Computed values

- VP₄ (C2/c, No. 15): r²SCAN elastic stiffness constant C46 11.5 GPa
- TiW₃Fe₈ (P3m1, No. 156): r²SCAN Drude plasma energy ħΩ_p 2.18 eV, rms Fermi velocity ⟨v_F²⟩^(1/2) 1.61 ×10⁵ m/s, resistivity–mean free path product (ρλ) 20.2 ×10⁻¹⁶ Ω m², ωp,min 1.90 eV, maximum Drude plasma frequency 2.31 eV, resistivity–mean free path product along the best axis 18.5 ×10⁻¹⁶ Ω m²
- CsCaCrF6 (Imma): r2SCAN+U formation energy per atom -3.48 eV atom⁻¹
- PuIr₃B₂ (P6/mmm, No. 191): r²SCAN imaginary dielectric function ε2 (interband only) at 0.5 eV 29, imaginary dielectric function ε2 (interband only) at 0.75 eV 18, imaginary dielectric function ε2 (interband only) at 1 eV 18, imaginary dielectric function ε2 (interband only) at 1.25 eV 22, imaginary dielectric function ε2 (interband only) at 1.5 eV 27, imaginary dielectric function ε2 (interband only) at 2 eV 18
- CaVP₄O₁₂ (C2/c, No. 15): r2SCAN+U abs(CQ) for V 2.20 MHz, maximum vanadium nuclear quadrupole resonance (NQR) frequency 0.468 MHz
- (NH3)2·H2O (P21/c): r2SCAN+rVV10 me* along b 0.48 m₀, conduction-band effective mass normal to that direction 0.52 m₀
- Na₈Ga₂O₇ (P2₁/c, No. 14): r²SCAN hole eff. mass (7° from c) 9.3 m₀, hole effective mass along the b axis 24 m₀
- BaAu₂SiSeS₃ (P1, No. 1): r2SCAN+rVV10 energy above hull (E_hull) 68 meV/atom, E_coh per atom 4.27 eV atom⁻¹, ρ 6.16 g/cm3, ΔEf with SOC -0.932 eV atom⁻¹
- LaAu₃Zn (Pnma, No. 62): r²SCAN zinc 3d occupation number per atom 10, mean energy of the filled zinc 3d states measured from the Fermi level -7.57 eV
- BaSn₂S₄ (Pnma, No. 62): r2SCAN+rVV10 shortest Sn–S distance 2.38 angstrom, shortest Ba–S distance 3.11 angstrom
- Y₂AgGa (Amm2, No. 38): r²SCAN imaginary dielectric function ε2 (interband only) at 3 eV 6.4, imaginary dielectric function ε2 (interband only) at 5 eV 7.8
- LaScTcO6 (C2): r²SCAN hole mass mh at 13 degrees from [101̄] 7.8 m₀, hole effective mass along the b axis 15 m₀, hole mass mh at 28 degrees from [101] 18 m₀
- C12H8BrCuN2 (P-1): r2SCAN+rVV10 formation energy per atom 0.08 eV atom⁻¹
- SnSe₃ (P2₁/m, No. 11): r2SCAN+rVV10 g(EF) 0.14 per eV per atom
- K₂MnGeBr₆ (R3̄, No. 148): HSE06 largest sphere-integrated Mn moment magnitude 4.53 μB
- beta-BaHf(PO₄)₂: r²SCAN oxygen 2p occupation number per atom 5.1, mean energy of the filled oxygen 2p states measured from the valence band edge -2.61 eV